{"compound": "(110)Si/SiO2 structure", "system": "Si atom (bonded to 1 O at 1.61 Å and 2 Si at 2.25 to 2.29 Å; 4.4 Å from the defect's centre; 1.2 Å into the Si from the interface) at a Si vacancy (charge +1; spin moment 1 μB; 1.0 Å into the Si from the interface) in a stack", "method": "HSE", "remark": "one small model of the interface; atoms move off their sites", "IAO atomic charge of silicon in the electronic ground state [e]": 0.81}
{"compound": "a free-standing (001) film of 6 cation layers cut from polar orthorhombic (Pca21) Hf0.5Zr0.5O2", "system": "polar axis c, Hf and Zr in alternate planes, with 1 NH3 taken up on each face per 26 Å² cell, faces named by its polarization as cut", "method": "r²SCAN+rVV10", "remark": "not checked against measurements; the film left that phase as it relaxed, and what it became depends on the search", "surface excess energy per unit area relative to the parent crystal and gaseous NH3 at 0 K, averaged over both sides [J m⁻²]": 1.104, "excess energy over the bulk monoclinic (P21/c) polymorph and free NH3 molecules at 0 K [meV per cation]": 343.0}
{"compound": "polar o-phase (Pca21) ZrO2 (111) film with 5 layers of metal ions and vacuum on both sides", "system": "1 adsorbed H2O per face in a 46 Å² cell, negative face given 1 H⁺ taken from the positive face, polar direction c", "method": "one-shot HSE06 on r²SCAN+rVV10 orbitals and geometries", "remark": "this method missed its lab check; sensitive to the arrangement of H; the k-mesh can miss a band edge", "IP (bulk VBM, P⁺ surface) [eV]": 7.60, "bulk-referenced ionization potential of the negatively polarized surface [eV]": 7.57}
{"compound": "gaseous ZrF2Cl2", "system": "name: dichlorodifluorozirconium", "method": "ωB97M-V//ωB97X-D3(BJ)", "remark": "not checked against measurements", "IE_ad [eV]": 11.39, "vertical electron affinity [eV]": 0.32, "adiabatic EA [eV]": 1.20, "VDE of the anion [eV]": 2.16}
{"compound": "tetragonal (P42/nmc) HfO2 with Al on 12.5% of the cation sites and compensating vacancies on 3.12% of the O sites", "system": "stress-free, one quasi-random Hf28Al4O62 cell", "method": "HSE06 on r²SCAN+rVV10 geometries", "remark": "not checked against measurements; a more distorted form of the stress-free polar phase is lower; the tetragonal cell is distorted, and is tetragonal only on average", "offset of the highest occupied level from that of the polar Pca2_1 phase, aligned at the anions [eV]": 0.06, "conduction-band-minimum shift from the polar Pca21 phase's value, anion-aligned [eV]": 0.44}
{"compound": "the aqueous cleavage of the Si-C bond of Si(OH)2F-CH2SiH3 (a cluster model of SiC or SiCO) by F⁻", "system": "3 further explicit waters, etchant at 1 mol/L, associative path", "method": "PBE0-D3(BJ)/SMD//B3LYP-D4", "remark": "this method missed its lab check; the change with temperature is unreliable", "log10 of the per-bond transition state theory rate in s⁻¹ at 80 °C in 1 M etchant": -9.8}
{"compound": "amorphous form of InGaZnO4", "system": "O atom (bonded to 1 In, 1 Ga and 1 Zn; 3.66 Å from the defect) at an O vacancy (charge 0; the missing O was bonded to 2 Ga and 1 Zn; nearest metals Ga at 1.3 Å, Zn at 1.9 Å, Ga at 2.5 Å, Ga at 3.1 Å and Zn at 3.4 Å)", "method": "r²SCAN", "remark": "such values missed their lab check; a learned potential made the glass", "¹⁷O C_Q [MHz]": 5.21, "electric field gradient asymmetry parameter": 0.67}
{"compound": "reaction CH2Br⁺(g) → CHBr(g) + H⁺(g)", "method": "ωB97M-V//ωB97X-D3(BJ)", "remark": "not checked against measurements; a ground state's spin is unsure", "0 K dissociation energy [eV]": 9.23}
{"compound": "amorphous In2O3 capped with amorphous HfO2", "system": "Hf atom (bonded to 6 O at 2.02 to 2.43 Å and 1 F at 2.09 Å; bonded to the added F; 0.7 Å into the amorphous HfO2 from the interface) at an O vacancy with added 2 F (charge 0; 0.8 Å into the amorphous In2O3 from the interface) in a stack", "method": "PBEsol ΔSCF on HSE06 geometries", "remark": "atoms' shifts narrowly missed their lab check; one small model of the interface; the frozen core made Hf's shifts 21% too large in test molecules", "defect-induced shift in the Hf 4f binding energy of the same atom [eV]": 0.22, "contribution of initial-state effects to the hafnium 4f XPS shift compared with the same atom without the defect [eV]": 0.21, "final-state contribution to the Hf 4f core-level shift relative to the same atom without the defect [eV]": 0.01}
{"compound": "ring opening of adsorbed cyclo[CCCHCHCH] to adsorbed CHCHCHCC on Al-terminated RuAl(100)", "method": "harmonic transition-state theory on optB88-vdW//rev-vdW-DF2", "remark": "the same calculation in rev-vdW-DF2 missed its lab check on barriers", "log10(kf/s⁻¹) at 200 °C": -4.8, "log10(kf/s⁻¹) at 300 °C": -1.6, "log10(kf/s⁻¹) at 400 °C": 0.7, "log10 kr (s⁻¹) for the reverse reaction at 300 °C": 8.9}
{"compound": "cubic diamond (carbon)", "system": "Cl_C, charge +2, spin 1/2, about C3v symmetry, nucleus: Cl with 4 C at 1.73 to 2.05 Å, part of the defect, 2.05 Å from the atom with the most spin", "method": "HSE", "CQ(³⁵Cl) [MHz]": 58.0, "asymmetry parameter η": 0.00, "Voronoi spin population of the atom [electrons]": 0.184, "site-projected net spin of s character (PAW sphere) [electrons]": 0.010, "integrated p spin density inside the atomic PAW sphere [electrons]": 0.099, "d-orbital spin population in the atom's PAW sphere [electrons]": 0.061}
{"compound": "amorphous TiO2 surface bearing 4.1 OH groups per nm²", "system": "aniline adsorbed, cell footprint 1.46 nm²", "method": "transition-state theory on r²SCAN+rVV10", "remark": "not checked against measurements; one patch of a glass that a learned potential made", "Arrhenius Ea for molecular desorption at 250 °C [eV]": 1.17, "log10 of the desorption prefactor of the molecularly adsorbed species in s⁻¹ at 250 °C": 17.9, "log10 of the rate constant for non-dissociative desorption in s⁻¹ at 150 °C": 3.9, "log10 of the rate constant for non-dissociative desorption in s⁻¹ at 250 °C": 6.6, "log10 of the rate constant for non-dissociative desorption in s⁻¹ at 350 °C": 8.4, "log10 of the rate constant for non-dissociative desorption in s⁻¹ at 450 °C": 9.7}
{"compound": "amorphous SiO2 surface bearing 4.1 OH groups per nm²", "system": "reaction [C2H3O2]* + Mo(PhEt)2 → [C2H3O2]Mo(PhEt)* + PhEt (Mo(PhEt)2 = bis(ethylbenzene)molybdenum) at a full inhibitor layer of acetic acid (bound by AcOH + OH* → C2H3O2* + H2O; 3.4 per nm²), cell footprint 1.45 nm²", "method": "r²SCAN+rVV10", "remark": "not checked against measurements; from a constrained structure, not a true saddle; one patch of a glass that a learned potential made; the slab has a lower form", "ΔETS (vs. separated reactants) [eV]": 1.37, "ΔE‡ (from the adsorbed state) [eV]": 2.07}
{"compound": "monoclinic AlCu", "space_group": "C2/m", "system": "Si_Cu, the 4i Cu position whose shortest interatomic distance is 2.49 Å, to Al, lattice parameter β = 125°", "method": "RPBE + defect scattering theory", "remark": "not checked against measurements", "direction-averaged residual resistivity per atomic percent in the dilute limit [μΩ cm per at.%]": 7.84}
{"compound": "gas-phase dissociative ionization e⁻ + BMe2(NH2) → BMe2 + NH2⁺ + 2 e⁻", "method": "PBE0-D3(BJ)//ωB97X-D3(BJ)", "remark": "not checked against measurements", "thermodynamic threshold energy at 0 K [eV]": 16.76}
{"compound": "Pca2₁ ZrO2 with 3.12% Ca on cation sites, compensated by vacancies on 1.56% of O sites", "system": "epitaxial constraint: polar phase (001), biaxial strain -1%, orientation of lowest energy for this phase, 1 SQS, Zr31CaO63", "method": "LDA", "remark": "not checked against measurements", "ΔE vs. polar Pca21 film [meV per formula unit]": 0.0}
{"compound": "bare Ru(0001) slab", "system": "As atom (bonded to 3 H, and to Ru of the surface) of intact adsorbed AsH3, surface concentration Γ = 0.99 nm⁻²", "method": "PBEsol ΔSCF on r²SCAN+rVV10 geometries", "remark": "not checked against measurements; at best metastable, as a reacted form is lower", "XPS chemical shift of As 3d5/2 vs. As bonded to 3 H in AsH3(g) (adsorbate-free surface work function added) [eV]": -1.39}
{"compound": "amorphous form of Ga2O3", "system": "O atom (neighbours Ga at 1.84 Å (which has 4 O), Ga at 1.89 Å (6 O), Ga at 1.90 Å (5 O)), no defects, quench #4, broadening = 1 eV, energy calibrated to expt. ZnO peak", "method": "r²SCAN with a full core hole", "remark": "such values missed their lab check; a learned potential made the glass", "O K-edge XANES onset energy at σ = 0.25 Mb [eV]": 532.97, "O K-edge XAS intensity-weighted average energy (IWAE, 528–548 eV) [eV]": 539.23, "oxygen K-edge absorption peak energy (1st of 4 peaks) [eV]": 535.5, "O K-edge XAS peak position (peak 2 of 4) [eV]": 537.8, "E_peak (O K-edge absorption, peak 3 of 4) [eV]": 539.7, "O K-edge NEXAFS peak position (4th of 4) [eV]": 543.3}
{"compound": "one added water molecule (whole or as two hydroxyls) in amorphous Ga-Zn oxide (Ga:Zn = 2:1)", "system": "at a site beside a void where it rests at charge 0 as two hydroxyls, with O bonded to Ga at 1.87 Å, Zn at 2.12 Å, and O bonded to Ga at 1.92 Å, Zn at 2.05 Å, Zn at 2.16 Å, Fermi level at the conduction band minimum, against water vapour", "method": "HSE06 (relaxed in HSE06)", "remark": "a learned potential made the glass; not checked against measurements, and a related check on crystals missed; without dispersion; one site in one model; includes a lasting rearrangement of the glass", "defect formation energy, q = 0 [eV]": -0.82}
{"compound": "amorphous In-Zn-O with In:Zn = 1:3", "system": "H atom (of a hydroxyl; nearest O at 1.010 and 1.50 Å; its O has Zn at 2.00 Å (which has 3 O), Zn at 2.02 Å (5 O), In at 2.16 Å (6 O)) at interstitial H (charge -1; as a hydroxyl; nearest metals Zn at 2.3 Å, Zn at 2.4 Å, In at 2.7 Å, Zn at 2.7 Å and Zn at 2.8 Å)", "method": "LAK on r²SCAN geometries", "remark": "such values missed their lab check, which had only other elements; a learned potential made the glass; it may ionize in a larger cell; metals trap two of the electrons, and in HSE06 such forms are almost never as stable as charge +1", "²H NMR quadrupolar coupling parameter C_Q [MHz]": 0.163, "electric field gradient asymmetry parameter": 0.07}
{"compound": "OH- and NH-terminated β-Si3N4(0001) (6.0 OH/nm², 6.0 NH/nm²)", "system": "reaction O-H* + HfCl4 → O-HfCl3* + HCl, surface cell area 1.50 nm², p = 10 Pa", "method": "transition-state theory on rev-vdW-DF2//r²SCAN+rVV10", "remark": "this method missed its lab check on sticking probabilities; a lower path may exist; includes a surface proton's move; the slab has a lower form", "Arrhenius activation energy of the surface reaction starting from the adsorbed state at 250 °C [eV]": 1.50, "log10 of the first-order rate constant for reaction of the adsorbed species, in s⁻¹, at 250 °C": -2.1}
{"compound": "O at a subsurface interstitial site of Cu(111)", "system": "2.0 oxygen atoms per nm², in the most stable of the sites lying up to 2.15 Å under the surface", "method": "rev-vdW-DF2", "height of O relative to the top atomic plane of the clean surface [Å]": -0.70, "closest oxygen–copper contact distance [Å]": 1.91, "QTAIM charge of O [e]": -1.07}
{"compound": "Sc-doped wurtzite AlN with Sc on 8.33% of cation sites", "system": "(0001) thin film under -1% biaxial strain, one quasirandom Al44Sc4N48 supercell", "method": "r²SCAN+rVV10", "remark": "this method missed its lab check", "piezoelectric coupling coefficient kt^2 [%]": 7.0}
{"compound": "gas-phase dissociative electron attachment e⁻ + ZrMe3 → ZrMe2⁻ + CH3", "method": "PBE0-D3(BJ)//ωB97X-D3(BJ)", "remark": "not checked against measurements", "thermodynamic threshold energy at 0 K [eV]": 2.53}